Simulation summary

[LDA] Rb2NaRhCl6 (space group P-3m1), (10-10) surface, 12.0 Å film: calculated smallest direct gap = 1.760 eV
[r²SCAN] Ba3 Ga2 Ge1 Si1 (space group C2/c): electronic density of states near the Fermi level (within about 0.4 eV) = 0.387 states/eV per atom
[r²SCAN] C1 Hf3 N2 Zr1 (space group R3m), O_N (next to 6 Hf), 1 in 8: substitution energy E_sub = -1.36 eV
[r2SCAN+D3(BJ)-ATM+SOC] AgGe2As3 (space group Cc), (010) surface, 12.2 Å film (remark: doubtful: it includes the strain energy of another functional's geometry): E_surf = 0.69 J/m²
[HSE06] Nb1 S6 Se2 W3 (space group P-6m2), Se_W^0 (site 2 of 2), 36-atom cell: electronic density of states near the Fermi level (within about 0.4 eV) = 0.217 states/eV per atom
[PBEsol] As4 Ni3 Pd1 Y4 (space group Pmm2): formation energy per atom = -1.13 eV/atom
[PBEsol] A15 V3Pd, W_Pd, 1 in 8: electronic density of states near the Fermi level (within about 0.4 eV) = 1.213 states/eV per atom
[PBEsol] ordered In0.4Ga0.6Sb (space group F222), S_Sb (next to 4 Ga and 2 Sb), 1 in 15: substitution energy E_sub = -0.37 eV